free pair of neutral nitrogen and cobalt atoms, lowest state found, referenced to the free atoms | scalar-relativistic r2SCAN (remark: not checked against measurements; r2SCAN's free Co atom has a configuration that isn't the lowest in CCSD(T)) | interaction energy at a separation of 1.2 Å: 1.979 eV | interaction energy at a separation of 1.3 Å: -0.722 eV | interaction energy at a separation of 1.4 Å: -2.305 eV
C [Fd-3m], In on C's site, charge -1, no free-carrier scattering, 1e20 defects/cm³ | r2SCAN + T-matrix and Boltzmann transport (remark: this method missed its lab check on dopants that give free carriers) | κ_lat at room temperature with the defects modeled as pure mass disorder: 530 W/mK | lattice thermal conductivity at room temperature with defect scattering from force-constant changes only: 838 W/mK